First-principles data

crystal; symmetry; case; functional; remark; substitution energy [eV]
A15 Mo3Si; Pm-3n; Gd substituting for Mo, 1 in 24; r²SCAN; doubtful; 2.05
rutile RuO2; -; Se_{O}, on 1 of 16 sublattice sites; PBEsol; -; 3.81
Pt6Pd2B; Fm-3m; Zn substituting for Pt, 1 in 24; vdW-DF2; doubtful: it includes the strain energy of another functional's geometry; -1.02
Zr2TaC2N; P3m1; B_{C} (next to 3 Ta and 3 Zr), on 1 of 8 sublattice sites; optB88-vdW; doubtful: it includes the strain energy of another functional's geometry; 0.50
W2TiMoTe8; P1; Bi substituting for Mo, 1 in 4; PET-OMAD-S (machine-learned potential); doubtful: it includes the strain energy of another functional's geometry; 2.09
LaPd2GeSb; Cmme; Si_{Ge}, on 1 of 6 sublattice sites; vdW-DF-C09; doubtful: it includes the strain energy of another functional's geometry; -0.15
CoIn5; I4/mcm; Cu substituting for Co, 1 in 4; rMS-RPBEl; doubtful: it includes the strain energy of another functional's geometry; -0.32
Hf8CN4; R-3m; Zr_{Hf} (3-fold site), on 1 of 32 sublattice sites; r²SCAN; -; -0.11
thortveitite-type In2Si2O7; -; Bi_{In}, on 1 of 6 sublattice sites; r²SCAN; -; 1.45
CaCu2Si; P6_3/mmc; Zn_{Cu}, on 1 of 16 sublattice sites; HSE06; -; 0.22
Y2AgNi3Ge4; C222; Si_{Ge} (site 2 of 3), on 1 of 12 sublattice sites; HSE06; doubtful: it includes the strain energy of another functional's geometry; -0.34
Hg3SSe2; Cm; Zn_{Hg} (next to 1 S and 3 Se), on 1 of 18 sublattice sites; MS-PBEl; doubtful: it includes the strain energy of another functional's geometry; -0.87
Li4SrAs2; R-3m; S substituting for As, 1 in 14; PET-OMat-S+D3(BJ) (machine-learned potential); -; -1.26
ZrAuGe2; P4/nmm; Si_{Ge} (next to 4 Ge and 4 Zr), on 1 of 16 sublattice sites; PBEsol; -; 0.04
Hf3S4Te2; P3m1; Ta_{Hf} (site 2 of 3), on 1 of 12 sublattice sites; rev-vdW-DF2; doubtful: it includes the strain energy of another functional's geometry; 2.36
W2C; P-31m; Sb substituting for W, 1 in 18; r²SCAN; -; 4.17
Ru3Sn7; Im-3m; Sb_{Sn} (4-fold site), on 1 of 28 sublattice sites; HSE06; doubtful: it includes the strain energy of another functional's geometry; -0.28
Mg4In3; P6_3/m; Ag_{Mg} (next to 9 In and 3 Mg), on 1 of 16 sublattice sites; PBEsol; doubtful; 0.12
L12 PdCu3; Pm-3m; Re substituting for Pd, 1 in 8; r²SCAN; -; 2.64
PtNi3CuAl3; P4mm; Co_{Pt}, on 1 of 4 sublattice sites; r²SCAN; -; 1.38
ordered In0.625Al0.375P0.875As0.125; R3m; Sb_{P} (site 6 of 7), on 1 of 28 sublattice sites; r²SCAN; -; 0.95
La4SnSb2; I-42d; Ga substituting for Sn, 1 in 4; LDA; doubtful: it includes the strain energy of another functional's geometry; 0.83
Mg2CrCo3S8; R-3m; Sn_{Co}, on 1 of 6 sublattice sites; MACE-MPA-0 (machine-learned potential); not the ground state; -0.09
MgCu2SnSe4; P-42m; I_{Se}, on 1 of 16 sublattice sites; optPBE-vdW; doubtful: it includes the strain energy of another functional's geometry; 0.13
ZrTi2C3; I4/mmm; N_{C} (next to 2 Ti and 4 Zr), on 1 of 15 sublattice sites; r²SCAN+SOC; -; -2.47
Al; I4/mmm; vanadium at a substitutional site, on 1 of 36 sublattice sites; LAK; doubtful: it includes the strain energy of another functional's geometry; -0.67
MgCd3Hg2S6; Cm; Au_{Hg} (site 1 of 2), on 1 of 6 sublattice sites; HSE06; doubtful: it includes the strain energy of another functional's geometry; 1.68
Ti2WCuAl8; Amm2; Si_{Al} (next to 6 Al, 2 Cu, 2 Ti and 2 W), on 1 of 24 sublattice sites; PBEsol; -; 0.07
NaPbIrH6; F-43m; Ni substituting for Ir, 1 in 4; PBEsol; -; 2.31
antiperovskite Rb3AuO; Pm-3m; N substituting for O, 1 in 7; optB88-vdW; doubtful: it includes the strain energy of another functional's geometry; 4.80
PtTa2S4Se2; -; Br_{Se} in a sheet, on 1 of 10 sublattice sites; PET-OMat-S (machine-learned potential); -; 0.13
Pb3O4; Pbam; Ga_{Pb} (site 2 of 2), on 1 of 12 sublattice sites; r²SCAN; -; -0.18